Zn4B6O12S (I-43m) by r2SCAN meta-GGA => wavenumber of the most intense infrared band 882 cm-1, intensity of the strongest IR band 12794 km/mol, total infrared absorption intensity 20296 km/mol, highest polar LO phonon frequency 1150 cm-1